According to HSE06 + SOC, free carriers (electrons) in elpasolite Cs2NaScF6 (Fm-3m, no. 225) (remark: The electrons are so heavy that they may hop rather than move in bands, which the calculation assumes) has a Seebeck coefficient at 900 K (doping 1e+18 per cm³) of -905 μV/K, a Seebeck coefficient at 900 K (doping 1e+19 per cm³) of -707 μV/K, a Seebeck coefficient at 900 K (doping 1e+20 per cm³) of -508 μV/K and a Seebeck coefficient at 900 K (doping 1e+21 per cm³) of -309 μV/K.
According to r²SCAN + SOC, free carriers (electrons) in half-Heusler LiInSn (remark: The undoped crystal's own electrons and holes change the coefficient by 10 μV/K or more up to 10²⁰ per cm³ at 300 K, up to 10²⁰ at 600 K and up to 10²⁰ at 900 K, and the second set's often at heavier doping and lower temperature too. Those values hang on the overlap, and on giving electrons and holes the same relaxation time. r2SCAN can close a real gap. HSE06 gives these bands no gap) has a Seebeck coefficient at 900 K (doping 1e+18 per cm³) of -36 μV/K, a Seebeck coefficient at 900 K (doping 1e+19 per cm³) of -39 μV/K, a Seebeck coefficient at 900 K (doping 1e+20 per cm³) of -62 μV/K and a Seebeck coefficient at 900 K (doping 1e+21 per cm³) of -91 μV/K.
At the r²SCAN + SOC level, free holes in monoclinic BiTeO4 (Cc, no. 9) shows a Seebeck coefficient at 900 K (doping 1e+18 per cm³) of 789 μV/K, a Seebeck coefficient at 900 K (doping 1e+19 per cm³) of 591 μV/K, a Seebeck coefficient at 900 K (doping 1e+20 per cm³) of 393 μV/K and a Seebeck coefficient at 900 K (doping 1e+21 per cm³) of 196 μV/K.
According to HSE06 + SOC, free holes in monoclinic Ca2Sb2S5 (P21/c, no. 14) has a Seebeck coefficient at 900 K (doping 1e+18 per cm³) of 618 μV/K, a Seebeck coefficient at 900 K (doping 1e+19 per cm³) of 420 μV/K, a Seebeck coefficient at 900 K (doping 1e+20 per cm³) of 229 μV/K and a Seebeck coefficient at 900 K (doping 1e+21 per cm³) of 82 μV/K.
At the HSE06 + SOC level, free holes in triclinic BaAg2SiSeS3 (P1, no. 1) shows a Seebeck coefficient at 900 K (doping 1e+18 per cm³) of 534 μV/K, a Seebeck coefficient at 900 K (doping 1e+19 per cm³) of 338 μV/K and a Seebeck coefficient at 900 K (doping 1e+20 per cm³) of 157 μV/K.
According to HSE06 + SOC, free carriers (electrons) in monoclinic Ca7NbSi2N9 (P21/m, no. 11) has a Seebeck coefficient at 900 K (doping 1e+18 per cm³) of -614 μV/K, a Seebeck coefficient at 900 K (doping 1e+19 per cm³) of -416 μV/K, a Seebeck coefficient at 900 K (doping 1e+20 per cm³) of -223 μV/K and a Seebeck coefficient at 900 K (doping 1e+21 per cm³) of -62 μV/K.
According to r²SCAN + SOC, free carriers (electrons) in orthorhombic Ca5Te4Se (Immm, no. 71) has a Seebeck coefficient at 900 K (doping 1e+18 per cm³) of -632 μV/K, a Seebeck coefficient at 900 K (doping 1e+19 per cm³) of -434 μV/K, a Seebeck coefficient at 900 K (doping 1e+20 per cm³) of -242 μV/K and a Seebeck coefficient at 900 K (doping 1e+21 per cm³) of -87 μV/K.
According to HSE06 + SOC, electrons in TaB (Cmcm) has a Seebeck coefficient at 900 K (doping 1e+18 per cm³) of -33 μV/K, a Seebeck coefficient at 900 K (doping 1e+19 per cm³) of -33 μV/K, a Seebeck coefficient at 900 K (doping 1e+20 per cm³) of -33 μV/K and a Seebeck coefficient at 900 K (doping 1e+21 per cm³) of -32 μV/K.
According to r²SCAN + SOC, free carriers (electrons) in rhombohedral ZnAlAsSe (R3m, no. 160) has a Seebeck coefficient at 900 K (doping 1e+18 per cm³) of -415 μV/K, a Seebeck coefficient at 900 K (doping 1e+19 per cm³) of -232 μV/K and a Seebeck coefficient at 900 K (doping 1e+20 per cm³) of -138 μV/K.
According to HSE06 + SOC, electrons in PbZrO3 (Amm2) has a Seebeck coefficient at 900 K (doping 1e+18 per cm³) of -579 μV/K, a Seebeck coefficient at 900 K (doping 1e+19 per cm³) of -382 μV/K, a Seebeck coefficient at 900 K (doping 1e+20 per cm³) of -194 μV/K and a Seebeck coefficient at 900 K (doping 1e+21 per cm³) of -68 μV/K.
At the r²SCAN + SOC level, electrons in BaCa2(CO3)2F2 (Cmcm) shows a Seebeck coefficient at 900 K (doping 1e+18 per cm³) of -725 μV/K, a Seebeck coefficient at 900 K (doping 1e+19 per cm³) of -527 μV/K, a Seebeck coefficient at 900 K (doping 1e+20 per cm³) of -329 μV/K and a Seebeck coefficient at 900 K (doping 1e+21 per cm³) of -138 μV/K.
According to r²SCAN + SOC, free carriers (electrons) in hexagonal SrP (P-62m, no. 189) (remark: The undoped crystal's own electrons and holes change the coefficient by 10 μV/K or more up to 10¹⁸ per cm³ at 900 K, and the second set's often at heavier doping and lower temperature too. Those values hang on the gap, and on giving electrons and holes the same relaxation time. r2SCAN usually makes a gap too narrow. HSE06 gives these bands a gap of 1.12 eV) has a Seebeck coefficient at 900 K (doping 1e+18 per cm³) of -383 μV/K, a Seebeck coefficient at 900 K (doping 1e+19 per cm³) of -411 μV/K, a Seebeck coefficient at 900 K (doping 1e+20 per cm³) of -238 μV/K and a Seebeck coefficient at 900 K (doping 1e+21 per cm³) of -128 μV/K.
At the r²SCAN + SOC level, free holes in alpha-BeI2 shows a Seebeck coefficient at 900 K (doping 1e+18 per cm³) of 716 μV/K, a Seebeck coefficient at 900 K (doping 1e+19 per cm³) of 518 μV/K, a Seebeck coefficient at 900 K (doping 1e+20 per cm³) of 325 μV/K and a Seebeck coefficient at 900 K (doping 1e+21 per cm³) of 156 μV/K.
According to r²SCAN + SOC, holes in Au2B2SeS3 (C2) has a Seebeck coefficient at 900 K (doping 1e+18 per cm³) of 680 μV/K, a Seebeck coefficient at 900 K (doping 1e+19 per cm³) of 483 μV/K, a Seebeck coefficient at 900 K (doping 1e+20 per cm³) of 297 μV/K and a Seebeck coefficient at 900 K (doping 1e+21 per cm³) of 154 μV/K.
At the r²SCAN + SOC level, holes in Bi2OF4 (C2/c) shows a Seebeck coefficient at 900 K (doping 1e+18 per cm³) of 802 μV/K, a Seebeck coefficient at 900 K (doping 1e+19 per cm³) of 603 μV/K, a Seebeck coefficient at 900 K (doping 1e+20 per cm³) of 405 μV/K and a Seebeck coefficient at 900 K (doping 1e+21 per cm³) of 208 μV/K.
According to r²SCAN + SOC, electrons in InAlSb2 (P-4m2) (remark: The undoped crystal's own electrons and holes change the coefficient by 10 μV/K or more up to 10¹⁸ per cm³ at 900 K, and the second set's often at heavier doping and lower temperature too. Those values hang on the gap, and on giving electrons and holes the same relaxation time. r2SCAN usually makes a gap too narrow. HSE06 gives these bands a gap of 1.02 eV) has a Seebeck coefficient at 900 K (doping 1e+18 per cm³) of -536 μV/K, a Seebeck coefficient at 900 K (doping 1e+19 per cm³) of -374 μV/K, a Seebeck coefficient at 900 K (doping 1e+20 per cm³) of -208 μV/K and a Seebeck coefficient at 900 K (doping 1e+21 per cm³) of -106 μV/K.